Computed values

compound	symmetry	case	functional	remark	result
amorphous gallium-zinc oxide (1:2 Ga:Zn)	-	Ga atom (neighbours O at 1.85, 1.87 and 1.88 Å; H at 1.65 Å; nearest metal Zn at 2.97 Å; 1.65 Å from the defect) at an O vacancy holding two H (charge +2; as one H on metal and a hydroxyl; the missing O was bonded to 1 Ga and 3 Zn; nearest metals Ga at 1.7 Å, Zn at 2.1 Å, Zn at 2.3 Å, Zn at 2.9 Å and Ga at 3.4 Å)	HSE06 ΔSCF on r2SCAN geometries	not checked against measurements; a learned potential made the glass; without the cell's charged background, about 0.2 eV higher per unit of positive charge	Ga 2p core-level binding energy shift relative to the Ga average in the defect-free film 0.67 eV
α-cristobalite SiO2(101) with 4.9 single silanols per nm²	-	reaction O-SbCl2* + Sb(SiMe3)3 → O-SbCl(Sb(SiMe3)2)* + SiMe3Cl (ligand swap with a co-reactant; following O-H* + SbCl3 → O-SbCl2* + HCl; the grafted Sb is bonded to one O of the surface), 1.63 nm² cell	ωB97M-V//r2SCAN+rVV10	not checked against measurements	ΔE‡ (from the adsorbed state) 0.88 eV; TS energy vs. separated reactants -0.14 eV; reverse barrier from the adsorbed products 1.66 eV; overall reaction barrier, maximum energy rise from any state to a subsequent state, including product desorption 0.88 eV
free-standing (101) slab of tetragonal (P42/nmc) HfO2 with 6 cation layers	-	indexed on a 3.6 × 3.6 × 5.2 Å cell, with 2 H2O taken up on each face, doped with 1 Si for Hf per 45 Å² cell, dopants in the outermost cation layer at the face with the lower vacuum level before doping	PBEsol on r2SCAN+rVV10 geometries	the same calculation in r2SCAN+rVV10 missed its lab check; includes the doped film's leaving its phase	ΔE_seg of Si from the film centre (favourable if < 0) -0.585 eV per Si
scandium diffusion along the CSL heterointerface of Rh(111) and Al-terminated α-phase Al2O3(0001)	-	domain-matched at 3:1 surface unit cells, 30° twist, Al2O3 carrying strains of -2.2% and -2.2%	DFT-PBEsol	the same calculation in r2SCAN missed its lab check; an idealized interface; the cell's two interfaces act on each other across the thin layer	Sc_Rh–V_Rh pair migration barrier along [-101] 2.04 eV; Sc_Rh–V_Rh pair migration barrier along [1-21] 2.04 eV
HfO2/SiO2 on (001) Si0.75Ge0.25 coherently strained to silicon	-	added O atom (bonded to 1 Si at 1.59 Å and 1 Ge at 1.87 Å with an angle of 123°; 0.3 Å into the Si0.75Ge0.25 from the Si0.75Ge0.25/SiO2 interface at the channel's upper face) at a Si dangling bond (backed by one Ge, one O and one Si) with added O (charge +1; 0.2 Å into the Si0.75Ge0.25 from the Si0.75Ge0.25/SiO2 interface at the channel's upper face) in a stack	PBEsol ΔSCF on HSE06 geometries	atoms' shifts narrowly missed their lab check; one small model of the interface; the alloy is an ordered stand-in; the defect has rebonded away from its first site; includes this model's interface dipole	O 1s core-level shift (CLS) referenced to the mean binding energy within the a-SiO2 on the channel's upper side in the absence of the defect -1.28 eV; O 1s shift, initial-state part, relative to the mean line inside the defect-free amorphous SiO2 on the upper face of the channel 0.09 eV; final-state (core-hole screening) term of the O 1s binding-energy shift relative to the average line in the amorphous SiO2 on the channel's top face without the defect -1.37 eV
zinc blende Si0.5Ge0.5	-	B–O complex (B_Ge–O_i), an ordered alloy, charge -1, Cs symmetry, local vibrational mode: the 8th highest of 11, mostly of atoms other than the defect's O and B, in a phonon gap	DFT (r2SCAN)	-	greater of the fractional contributions to the mode kinetic energy from the 2 Si neighbours 2.10 Å away from the B of the defect 0.21; fraction of the mode's kinetic energy on a Si atom 2.10 Å from the defect's B atom (smaller fraction of 2 such atoms) 0.20; fraction of the mode's kinetic energy on a Si atom 2.11 Å from the defect's B atom 0.15
rutile GeO2	P42/mnm	Zn on Ge's site, charge +1, spin 3/2, about C2h symmetry, nucleus: O with 2 Ge at 1.84 to 1.89 Å and 1 Zn at 1.95 Å, 2.53 Å from the atom with the most spin, mean of 2 alike	r2SCAN on HSE06 geometries	-	¹⁷O quadrupole coupling constant 8.54 MHz; spin density integrated over the atom's Voronoi cell 0.207 electrons
Nd-doped polar orthorhombic ZrO2 (Pca2₁) with Nd on 6.25% of cation sites and charge-compensating vacancies on 1.56% of O sites	-	Zr30Nd2O63 SQS (one configuration), (111) film strained biaxially by 0%, collective polarization reversal, anions crossing the cation planes, Pbcm-mediated	r2SCAN+rVV10	this method missed its lab check; real films switch at far lower fields	homogeneous-switching coercive field from the path's steepest slope, forward 14.9 MV/cm; Ec (intrinsic, max. path slope, backward) 13.9 MV/cm